wurtzite BeO (P63mc, no. 186), (B_Be + Vac_O) complex by PBE0 (remark: B_Be–v_O can rearrange into a lower defect) => (+3/+1) defect level above the top of the valence band 3.76 eV, (+1/−1) defect level above the top of the valence band 7.16 eV